DFT results

r²SCAN predicts that FeNi24Ga7 (Pm-3m) has a magnetization M of 0.38 μ_B/atom.

r²SCANh gives Zn$_{6}$Cu$_{12}$PbGe$_{5}$S$_{24}$ (C2) a magnetization M of 0.00 μ_B/atom.

r²SCAN predicts that W$_{5}$Si$_{6}$ (I4/mmm) has a magnetization M of 0.00 μ_B/atom.

r²SCAN+rVV10 predicts that Ir$_{2}$CsB$_{2}$ (P4/mmm) has a magnetization M of 0.00 μ_B/atom.

r²SCAN+rVV10 gives ordered WTe$_{0.5}$SeS$_{0.5}$ (P3m1) a magnetization M of 0.00 μ_B/atom.

r²SCAN gives Ti$_{3}$Pr$_{2}$O$_{9}$ (Pnma) (remark: 4f moments left out) a magnetization M of 0.00 μ_B/atom.

r²SCAN predicts that Ti$_{6}$Zr$_{2}$EuBa$_{7}$O$_{24}$ (R3m) (remark: the magnetic order is undecided) has a magnetization M of 0.17 μ_B/atom.

r²SCAN+U predicts that NiMgY$_{2}$O$_{6}$ (R$\bar{3}$) has a magnetization M of 0.00 μ_B/atom.

r²SCAN predicts that Sn$_{2}$Rh (I4/mcm) has a magnetization M of 0.00 μ_B/atom.

HSE06 predicts that NiTeO$_{3}$ (Pnma) has a magnetization M of 0.00 μ_B/atom.

r²SCAN gives NbTiAlO$_{6}$ (Cmmm) a magnetization M of 0.00 μ_B/atom.

r²SCAN predicts that SnSi7 (P-43m) has a magnetization M of 0.00 μ_B/atom.

r²SCAN+rVV10 gives Sn$_{3}$In (I$\bar{4}$2d) a magnetization M of 0.00 μ_B/atom.

r²SCAN+U predicts that Co$_{6}$PbF$_{14}$ (R$\bar{3}$) has a magnetization M of 0.00 μ_B/atom.

r²SCAN+rVV10 predicts that Ba$_{21}$P$_{4}$S$_{14}$ (C2/m) (remark: the magnetic order is undecided) has a magnetization M of 0.04 μ_B/atom.

r²SCAN predicts that MoGaSi (Fdd2) has a magnetization M of 0.00 μ_B/atom.

r²SCAN gives Ti$_{4}$SiBi$_{2}$ (I4/mcm) (remark: the magnetic order is undecided) a magnetization M of 0.00 μ_B/atom.

r²SCAN gives ordered Sc$_{9}$Co$_{4}$Ga$_{2}$Ge$_{0.5}$Si$_{0.5}$ (P4/mmm) (remark: the magnetic order is undecided) a magnetization M of 0.26 μ_B/atom.

r²SCAN+rVV10 gives Nb$_{7}$S$_{12}$F (Cm) a magnetization M of 0.00 μ_B/atom.

r²SCAN gives Ga$_{4}$Co$_{14}$Fe$_{12}$Rb (P4/mmm) (remark: the magnetic order is undecided) a magnetization M of 1.97 μ_B/atom.

r²SCAN+rVV10 predicts that LaPb$_{2}$Cl$_{2}$F$_{5}$ (Cmcm) has a magnetization M of 0.00 μ_B/atom.

HSE06 predicts that Cu$_{2}$NaSbSe$_{4}$ (I$\bar{4}$2m) has a magnetization M of 0.00 μ_B/atom.

r²SCANh gives Nb$_{16}$CrBa$_{7}$O$_{48}$ (Pm) (remark: the magnetic order is undecided) a magnetization M of 0.06 μ_B/atom.

r²SCAN predicts that ZnCu$_{4}$PdSb (P4/nmm) has a magnetization M of 0.00 μ_B/atom.